First-principles data

Calculations on Co4Pt3 (I4/mmm) with r²SCAN yield a density of states within about 0.2 eV of the Fermi level of 0.858 states/eV per atom, a spin polarisation near the Fermi level of -64.44 % and a largest spin moment on one atom of 2.086 μB.